DFT (r2SCAN) run on WNiIr2 (Cmcm) finished: ρ_calc = 19.05 g/cm^3, cohesive energy per atom = 6.95 eV/atom, DOS at the Fermi level = 0.78 per eV per atom
r2SCAN+rVV10 run on rhombohedral BaGa2As2O7 (R32) finished: ρ_calc = 4.37 g/cm^3, formation energy with respect to competing phases = 27 meV/atom, cohesive energy per atom = 4.91 eV/atom
r2SCAN+rVV10 run on CuI (P-3m1) finished: ρ_calc = 6.04 g/cm^3, formation energy with respect to competing phases = 14 meV/atom, cohesive energy per atom = 2.97 eV/atom [measured: CuI (F-43m): cohesive energy = 2.66 eV per atom (heats of formation); CuI (zincblende, F-43m): density = 5.686 g/cm³ (300 K, X-ray)]
DFT-PBE run on triclinic Tm4Nb2O11 (P1) finished: ρ_calc = 8.06 g/cm^3
DFT (r2SCAN) run on orthorhombic Co2Mn3O8 (Pmn21) finished: ρ_calc = 5.29 g/cm^3, formation energy with respect to competing phases = -7 meV/atom, cohesive energy per atom = 5.03 eV/atom [measured: density = 5.13 g/cm³ (orthorhombic)]
DFT-PBE run on orthorhombic AgAl2I7 (Fdd2), spin-unpolarized finished: ρ_calc = 2.34 g/cm^3, cohesive energy per atom = 2.47 eV/atom
r2SCAN+rVV10 run on orthorhombic NaH2PO4 (Fdd2) finished: ρ_calc = 2.60 g/cm^3, formation energy with respect to competing phases = -7 meV/atom, cohesive energy per atom = 4.55 eV/atom [measured: NaH2PO4 (P21/c): density = 2.36 g/cm³]
DFT (r2SCAN) run on NaB2F7 (P21) finished: ρ_calc = 2.03 g/cm^3, formation energy with respect to competing phases = 2 meV/atom, cohesive energy per atom = 5.07 eV/atom